DFT results

Calculations on La8Te (lanthanum telluride) [P-62m] (+3% biaxial strain parallel to (11-20)) with PBEsol yield a density of states within about 0.2 eV of the Fermi level of 1.519 states/eV per atom, an energy relative to the unstrained cell of 8.817 meV/atom and a mean in-plane stress, positive in tension of 1.373 GPa.